DFT results

- CuAu(101)/baryte-type BaSO4(001): r2SCAN+rVV10 with HSE06 band edges electron barrier 4.65 eV
- a-Hf0.9Sc0.1O1.95/GaP interface: dielectric-dependent PBE0 (remark: a learned potential made the glass; this method failed its lab check) calculated insulator gap 6.061 eV
- cubic ZrB12(111) grown on orthorhombic RuP2(010): r2SCAN+rVV10 shortest distance across 1.88 Å, interface dipole 0.22 eV
- orthorhombic TiSi(210) grown on tetragonal MoSi2(001): r2SCAN+rVV10 work of separation 2.54 J/m², shortest distance across 2.26 Å, contact potential -0.13 eV
- cubic ZrO2(110) grown on fcc Cu(110): r2SCAN+rVV10 (remark: it rests on a soft mode; this method missed its lab check) static permittivity of the film along the normal 36.5
- orthorhombic GeSe(100) grown on trigonal Mg4Ta2O9(0001): r2SCAN+rVV10 with HSE06 band edges valence offset (film less substrate) 1.71 eV, conduction offset (film less substrate) -2.84 eV
- a-Al0.6Si0.4O1.7/4H-SiC interface: r2SCAN with hybrid band edges (remark: a learned potential made the glass) hole barrier 3.482 eV
- pyroxene-type BiGaO3(010) grown on 4H SiC(11-20): r2SCAN+rVV10 with HSE06 band edges valence offset (film less substrate) -1.10 eV, conduction offset (film less substrate) -1.30 eV
- trigonal La2O2S(0001) grown on orthorhombic TiP2S6(110): r2SCAN+rVV10 work of separation 0.44 J/m², shortest distance across 1.77 Å, interface dipole -1.01 eV
- tetragonal BaTiO3(100) (distorted by relaxation) grown on hexagonal Ti(10-11): r2SCAN+rVV10 (remark: this method missed its lab check) electronic permittivity of the film's bulk crystal along the normal 5.81
- Zr3Mg on an a-HfO2 substrate: r²SCAN (remark: a learned potential made the glass) work function of the parted electrode 3.457 eV, unrelaxed work of separation 2.694 J/m²
- Sb(0001)/rhombohedral MoB2-type MoB2(10−14): r2SCAN+rVV10 work of separation 1.21 J/m², work of adhesion (at most twice the metal's surface energy) 0.60 J/m², contact angle 0 degrees, spacing 2.26 Å
- hexagonal SrIn2P2(0001) grown on tetragonal Sr3SiO5(101): r2SCAN+rVV10 with HSE06 band edges valence offset (film less substrate) 2.89 eV, conduction offset (film less substrate) -1.72 eV
- junction between AlAs0.1875P0.25Sb0.5625 and InxAl1−xP (x = 0.9375), coherently strained to (001)-oriented InP: HSE06 with spin–orbit coupling electron barrier from the first layer into the second -0.409 eV, hole barrier from the first layer into the second 0.455 eV, calculated first layer's gap 1.437 eV, calculated second layer's gap 1.483 eV
- junction between GaP1−xSbx (x = 0.1875) and AlAs, coherently strained to (110)-oriented AlAs: HSE06 with spin–orbit coupling electron barrier from the first layer into the second -0.092 eV, hole barrier from the first layer into the second 0.588 eV, calculated first layer's gap 1.497 eV, calculated second layer's gap 1.992 eV
- Fd-3m PrPt2(110) on F-43m SiGe(110): r2SCAN+rVV10 shortest distance across 2.33 Å, interface dipole -1.35 eV